Simulation summary

* dehydrated a-SiO$_{2}$ (1.4 free OH nm⁻², strained and exposed Si), reaction Mo(PhEt)2 → Mo(PhEt)* + PhEt (with further changes of bonds; Mo(PhEt)2 = bis(ethylbenzene)molybdenum), lateral cell area: 1.45 nm²: HSE06-D3(BJ)//r2SCAN+rVV10 (remark: r2SCAN+rVV10 missed its lab check on barriers; a lower path may exist; a spin crossing wasn't calculated; one patch of a glass that a learned potential made; other bonds change too; the path was followed in a higher electronic state; the saddle may be that of another motion; the slab has a lower form) surface reaction barrier starting from the adsorbed state 1.31 eV, E$_{TS}$ − E(separated reactants) 0.18 eV
* Si(100)-(2×1) with Cl-Si-Si-Cl surface dimers (one Cl per dimer atom), reaction Cl* + Si3H8 → H* + SiH(SiH3)2Cl, lateral cell area: 1.18 nm²: rev-vdW-DF2//r2SCAN+rVV10 (remark: r2SCAN+rVV10 missed its lab check on barriers) surface reaction barrier starting from the adsorbed state 1.53 eV, E$_{TS}$ − E(separated reactants) 1.21 eV
* amorphous Al$_{2}$O$_{3}$ with 7.2 OH/nm² after Ru(chd)(CO)$_{3}$ → Ru(chd)(CO)$_{2}$* + CO, reaction Ru(chd)(CO)2* + H2 → Ru(chd)(CO)(H2)* + CO, lateral cell area: 1.11 nm²: ωB97M-V//r2SCAN+rVV10 (remark: not checked against measurements; one patch of a glass that a learned potential made; the ligand could probably leave far faster unaided; the slab has a lower form) surface reaction barrier starting from the adsorbed state 1.64 eV, E$_{TS}$ − E(separated reactants) 1.51 eV
* clean Ru(0001), reaction RuO4 → RuO4* (between the inhibitors) at a full inhibitor layer of 1-octanethiol (bound by OctSH → C8H17S* + ½ H2; 5.7 per nm²), lateral cell area: 1.57 nm²: optB88-vdW//r2SCAN+rVV10 (remark: not checked against measurements; the adsorbed precursor is ionized, so this holds only at about one per cell; the inhibitors move aside, over an unknown barrier; the top may be a constrained point on the way into the layer) surface reaction barrier starting from the adsorbed state 0.91 eV
* a-HfO$_{2}$ (6.7 OH/nm²), reaction Mo(cht)(CO)3 → Mo(cht)(CO)2* + CO (Mo(cht)(CO)3 = tricarbonyl(cycloheptatriene)molybdenum), lateral cell area: 1.19 nm²: ωB97M-V//r2SCAN+rVV10 (remark: r2SCAN+rVV10 missed its lab check on barriers; one patch of a glass that a learned potential made; the saddle may be that of another motion) surface reaction barrier starting from the adsorbed state 1.46 eV, E$_{TS}$ − E(separated reactants) 0.20 eV
* clean Mo(110), reaction C3H4F3S* → C3H3F3 + SH* at a full inhibitor layer of CF3C2H4SH (bound by CF3C2H4SH → C3H4SF3* + ½ H2; 5.9 per nm²), lateral cell area: 1.54 nm²: RPBE//r2SCAN+rVV10 (remark: r2SCAN+rVV10 missed its lab check on layers' densities and losses; from a constrained structure, not a true saddle; the products lie above the transition state; the saddle may be that of another motion) activation energy (E$_{act}$) 1.80 eV
* GaN(0001) with 3/4 ML OH and 1/4 ML H$_{2}$O on the top-layer Ga atoms, reaction O-H* + HfCl4 → O-HfCl3* + HCl, lateral cell area: 1.05 nm²: optB88-vdW//r2SCAN+rVV10 (remark: r2SCAN+rVV10 missed its lab check on barriers; a lower path may exist; includes a surface proton's move; other bonds change too; the polar slab has an unscreened field; the slab has a lower form) surface reaction barrier starting from the adsorbed state 0.33 eV
* amorphous Si3N4 with 4.3 NH2 and 4.3 NH per nm², carrying the product of N-H* + Ru(cymene)(chd) → N-Ru(cymene)(chd·H)*, reaction Ru(cymene)(chd·H)* + H2 → Ru(chd·H)(H2)* + cymene (with the co-reactant's H-H bond parted), lateral cell area: 1.16 nm²: HSE06-D3(BJ)//r2SCAN+rVV10 (remark: not checked against measurements; a lower path may exist; crowded by its periodic images; its edge-sharing tetrahedra may be unusually reactive; one patch of a glass that a learned potential made; the reference surface relaxed to a lower form; the saddle covers only part of the step; the slab has a lower form; the surface rearranged as it relaxed) surface reaction barrier starting from the adsorbed state 0.89 eV, E$_{TS}$ − E(separated reactants) 0.75 eV
* clean Pt(111), reaction Ru(acac)3 → C15H20O6Ru* + H* (by C-H scission; Ru(acac)3 = tris(acetylacetonato)ruthenium), lateral cell area: 1.67 nm²: optB88-vdW//r2SCAN+rVV10 (remark: r2SCAN+rVV10 missed its lab check on barriers; its electronic state is in doubt; the adsorbed molecule has a nearly broken bond) surface reaction barrier starting from the adsorbed state 1.42 eV
* clean Rh(111), reaction MoF6 → MoF5* + F*, lateral cell area: 0.99 nm²: rev-vdW-DF2//r2SCAN+rVV10 (remark: r2SCAN+rVV10 missed its lab check on barriers; its electronic state is in doubt; r2SCAN+rVV10's magnetism here may be an artefact) surface reaction barrier starting from the adsorbed state 0.42 eV, E$_{TS}$ − E(separated reactants) -0.46 eV
* amorphous WO3 with 4.1 OH per nm² (a model of tungsten's native oxide), carrying the product of Ru(PhEt)(Et-chd) → Ru(PhEt)* + Et-chd, reaction Ru(PhEt)* + H2 → RuH(PhEt)* + H* (with that H on an atom that held the fragment), lateral cell area: 1.46 nm²: rev-vdW-DF2//r2SCAN+rVV10 (remark: not checked against measurements; a lower path may exist; its electronic state is in doubt; one patch of a glass that a learned potential made; the precursor's own reaction is doubtful) surface reaction barrier starting from the adsorbed state 0.46 eV, E$_{TS}$ − E(separated reactants) 0.35 eV
* bare NiAl(110), reaction HfCp(NMe2)3 → C11H22HfN3* + H* (by C-H scission; HfCp(NMe2)3 = (cyclopentadienyl)tris(dimethylamido)hafnium), 0.92 nm² cell: optB88-vdW//r2SCAN+rVV10 (remark: r2SCAN+rVV10 missed its lab check on barriers; crowded by its periodic images) surface reaction barrier starting from the adsorbed state 1.39 eV
* H-terminated Si$_{0.5}$Ge$_{0.5}$(100)-(2×1) (one H per dimer atom), reaction Ge-H* + Si3H8 → Ge-SiH3* + SiH3(SiH3), lateral cell area: 1.22 nm²: ωB97M-V//r2SCAN+rVV10 (remark: r2SCAN+rVV10 missed its lab check on barriers; one random arrangement of the alloy) surface reaction barrier starting from the adsorbed state 2.53 eV, E$_{TS}$ − E(separated reactants) 1.90 eV
* bare TiC(100), reaction Hf(NMe2)4 → Hf(NMe2)3* + NMe2* (Hf(NMe2)4 = tetrakis(dimethylamido)hafnium), 1.21 nm² cell: r2SCAN+rVV10 (remark: this method missed its lab check on barriers; crowded by its periodic images) surface reaction barrier starting from the adsorbed state 1.18 eV, E$_{TS}$ − E(separated reactants) -1.48 eV
* bare C54-TiSi2(001), reaction C2H5O* → C2H4 + OH* at a full inhibitor layer of ethanol (bound by EtOH → C2H5O* + H*; 5.1 per nm²), 1.57 nm² cell: optB88-vdW//r2SCAN+rVV10 (remark: r2SCAN+rVV10 missed its lab check on layers' densities and losses; a lower path may exist; the slab has a lower form) activation energy (E$_{act}$) 1.67 eV
* wurtzite CoO(0001) with 5.7 bridging OH per nm² (a model of cobalt's native oxide), reaction O-H* + HfCp2Me2 → O-Hf(C5H5)2Me* + CH4 (HfCp2Me2 = bis(cyclopentadienyl)dimethylhafnium), 1.40 nm² cell: r2SCAN+rVV10 (remark: this method missed its lab check on barriers; an approximate top, which may be no true saddle; the saddle covers only part of the step) surface reaction barrier starting from the adsorbed state 0.47 eV, E$_{TS}$ − E(separated reactants) -0.39 eV
* amorphous MoO3 with 4.1 OH per nm² (a model of molybdenum's native oxide), carrying the product of O-H* + MoO2(acac)2 → O-MoO2(acac)* + Hacac, reaction MoO2(acac)* + H2 → MoHO2* + Hacac, lateral cell area: 1.46 nm²: ωB97M-V//r2SCAN+rVV10 (remark: not checked against measurements; from a constrained structure, not a true saddle; one patch of a glass that a learned potential made; the precursor's own reaction is doubtful) surface reaction barrier starting from the adsorbed state 1.72 eV, E$_{TS}$ − E(separated reactants) 1.62 eV
* O-terminated TiN(111) with 1 ML O on the sites of the next N layer and H on 1/3 of the O atoms, reaction O-H* + Ru(PhEt)(Et-chd) → O-Ru(PhEt)(Et-chd·H)* (Ru(PhEt)(Et-chd) = (1-ethyl-1,4-cyclohexadiene)(ethylbenzene)ruthenium), lateral cell area: 0.93 nm²: RPBE//r2SCAN+rVV10 (remark: r2SCAN+rVV10 missed its lab check on barriers; a higher saddle may lie on the way; crowded by its periodic images) surface reaction barrier starting from the adsorbed state 1.79 eV
* amorphous Ta$_{2}$O$_{5}$ with 4.7 OH per nm² after the reaction O-H* + MoO$_{2}$(acac)2 → O-MoO$_{2}$(acac)* + Hacac, reaction MoO2(acac)* + H2 → MoHO2* + Hacac, lateral cell area: 1.27 nm²: ωB97M-V//r2SCAN+rVV10 (remark: not checked against measurements; one patch of a glass that a learned potential made; the precursor's own reaction is doubtful; the reference surface relaxed to a lower form; the slab has a lower form) surface reaction barrier starting from the adsorbed state 1.55 eV, E$_{TS}$ − E(separated reactants) 1.42 eV, ΔE$_{rxn}$ (separated reactants → adsorbed products) -0.14 eV, E(separated products) − E(separated reactants) 1.56 eV, gaseous product desorption energy 1.70 eV
* model ruthenium native oxide, disordered RuO$_{2}$ on Ru(0001), OH density 3.8 per nm², reaction Ta(NMe2)5 → C10H29N5Ta* + H* (by C-H scission; Ta(NMe2)5 = pentakis(dimethylamido)tantalum), lateral cell area: 1.57 nm²: RPBE//r2SCAN+rVV10 (remark: r2SCAN+rVV10 missed its lab check on barriers; its electronic state is in doubt; one patch of a glass that a learned potential made; other bonds change too) surface reaction barrier starting from the adsorbed state 1.11 eV, E$_{TS}$ − E(separated reactants) 1.72 eV
* clean CoSi$_{2}$(111) surface with Si-Co-Si trilayer termination, reaction C4H9S* → C4H8 + SH* at a full inhibitor layer of butanethiol (bound by BuSH → C4H9S* + H*; 3.6 per nm²), lateral cell area: 1.10 nm²: RPBE//r2SCAN+rVV10 (remark: r2SCAN+rVV10 missed its lab check on layers' densities and losses; a higher saddle may lie on the way; a structure isn't fully relaxed) activation energy (E$_{act}$) 1.39 eV
* O-MoO$_{2}$Br*-bearing hydroxylated monoclinic ZrO$_{2}$($\bar{1}$11) (4.5 bridging OH per nm²), from O-H* + MoO$_{2}$Br$_{2}$ → O-MoO$_{2}$Br* + HBr, reaction MoO2Br* + H2 → MoHO2* + HBr, lateral cell area: 1.33 nm²: r2SCAN+rVV10 (remark: not checked against measurements; the adsorbed and transition states count from slightly different forms of the surface; the reference surface relaxed to a lower form) surface reaction barrier starting from the adsorbed state 1.68 eV
* bare Ir(111), reaction Hf(NMe2)4 → C8H23HfN4* + H* (by C-H scission; Hf(NMe2)4 = tetrakis(dimethylamido)hafnium), 1.02 nm² cell: rev-vdW-DF2//r2SCAN+rVV10 (remark: r2SCAN+rVV10 missed its lab check on barriers; crowded by its periodic images) surface reaction barrier starting from the adsorbed state 0.80 eV, E$_{TS}$ − E(separated reactants) -2.58 eV
* bare Co(0001), reaction C2H3O2* + H2 → AcOH + H* at a full inhibitor layer of acetic acid (bound by AcOH → C2H3O2* + ½ H2; 6.8 per nm²), 1.47 nm² cell: optB88-vdW//r2SCAN+rVV10 (remark: r2SCAN+rVV10 missed its lab check on layers' densities and losses; includes a rearrangement of the surface) surface reaction barrier starting from the adsorbed state 0.27 eV